Q: What does GGA-PBEsol give for the (100) facet of copper gallium silicide Cu7GaSi2 (I4/mmm) (t_film = 5.9 Å)?
A: The electron work function is 4.65 eV.

Q: What does vdW-DF2 give for the (010) facet of anticotunnite Mg2Si (t_film = 10.4 Å)?
A: The electron work function is 4.19 eV.

Q: What does GGA-PBEsol give for the (001) facet of yttrium iron carbide Y2FeC2 (C2/m) (t_film = 11.3 Å)?
A: The electron work function is 2.47 eV.

Q: What does HSE give for a (100) thin film of TiSiSb (slab thickness of about 9 Å, indexed in the ordered cell, Ti atoms nearest the surface replaced with Hf)?
A: The electron work function is 4.05 eV.

Q: What does DFT-LDA give for the (0001) facet of intermetallic Ba2Ca7 (P-31m) (t_film = 9.7 Å)?
A: The electron work function is 2.85 eV.

Task: estimate the r²SCAN result for the (10-10) facet of chromium germanide CrGe (P6/mmm) (t_film = 18.6 Å).
Answer: electron work function 4.44 eV

Q: What does GGA-PBEsol give for the (010) facet of tantalum vanadium germanide TaVGe (Pnma) (t_film = 3.4 Å)?
A: The electron work function is 4.15 eV.

Q: What does DFT-LDA give for the (101) surface of Cr4Ga (I4/m) (7.9 Å film)?
A: The electron work function is 3.57 eV.